Simulation summary

## non-crystalline GeS2, reaction Ge-S + HBr → Ge-Br + H-S of one molecule with one Ge-S bond, after reaction at a typical 2.27 Å bond between the Ge under attack (4 S neighbors) and the leaving S (2 Ge neighbors, bond angle 82°)
r²SCAN+rVV10 results
remark: a learned potential made the glass
QTAIM charge of the attacked Ge center: 1.39 e
Bader charge of the leaving sulfur: -0.31 e
Bader charge of the bromine from the molecule: -0.44 e
partial charge (Bader) on the transferred H: -0.01 e

## amorphous GeSe, reaction Ge-Ge + H2 → Ge-H + H-Ge of one molecule with one Ge-Ge bond, at one 2.52 Å bond picked as typical, with the attacked Ge bonded to 4 Ge, and the leaving Ge to 2 Se and 2 Ge at angles of 85°, 114° and 120° to the bond, before the molecule comes
r²SCAN+rVV10 results
remark: a learned potential made the glass
QTAIM charge of the attacked Ge center: 0.08 e
Bader charge of the leaving germanium: 0.54 e